We ran RPBE on Ta at the Σ9 (221)[1-10] symmetric tilt grain boundary in fcc Rh (one solute atom per 0.87 nm²) (remark: the same calculation in r2SCAN missed its lab check) and found that its E$_{seg}$,min (from a bulk Rh substitutional site, negative if bound) is -0.19 eV.